Calculated properties

| Compound | System | Functional | Remark | C_Q(²H) [MHz] | Asymmetry parameter of the nuclear quadrupole interaction |
|---|---|---|---|---|---|
| amorphous indium-gallium oxide (1:2 In:Ga) | H atom (of a hydroxyl; nearest O at 0.986 and 1.77 Å; its O has Ga at 2.00 Å (which has 5 O), In at 2.19 Å (5 O), In at 2.40 Å (6 O)) at interstitial H (charge +1; as a hydroxyl; nearest metals Ga at 2.5 Å, In at 2.6 Å, Ga at 2.6 Å, In at 2.7 Å and In at 2.9 Å) | HSE06 on r2SCAN geometries | such values missed their lab check, which had only other elements; a learned potential made the glass | 0.229 | 0.02 |
| amorphous Ga2O3 | H atom (neighbours Ga at 1.58 Å (which has 2 O), Ga at 1.90 Å (4 O); nearest O at 2.23 and 2.49 Å) at an O vacancy with one H 2.3 Å away (charge -1; as H on metal; the missing O was bonded to 3 Ga; the metals nearest to the vacant site are Ga at 1.0 Å, Ga at 1.7 Å, Ga at 3.0 Å, Ga at 3.5 Å and Ga at 3.6 Å) | r2SCAN | such values missed their lab check, which had only other elements; a learned potential made the glass; metals trap two of the electrons; includes a lasting rearrangement of the glass | 0.091 | 0.13 |
| amorphous Ga-Zn oxide (Ga:Zn = 1:1) | H atom (of a hydroxyl; nearest O at 0.975 and 1.87 Å; its O has Zn at 1.94 Å (which has 4 O), Zn at 2.05 Å (6 O)) at interstitial H (charge -1; as a hydroxyl; nearest metals Zn at 2.2 Å, Zn at 2.5 Å, Ga at 2.7 Å, Ga at 2.8 Å and Ga at 3.0 Å) | HSE06 on r2SCAN geometries | such values missed their lab check, which had only other elements; a learned potential made the glass; metals trap two of the electrons | 0.270 | 0.02 |
| amorphous indium-zinc oxide (5:1 In:Zn) | H atom (neighbours Zn at 1.67 Å (which has 3 O), In at 2.18 Å (4 O); nearest O at 2.84 and 2.90 Å) at an O vacancy holding two H (charge +2; as one H on metal and a hydroxyl; the missing O was bonded to 2 In and 1 Zn; nearest metals Zn at 1.8 Å, In at 2.2 Å, In at 2.5 Å, In at 3.4 Å and In at 3.4 Å) | r2SCAN | such values missed their lab check, which had only other elements; a learned potential made the glass | 0.041 | 0.56 |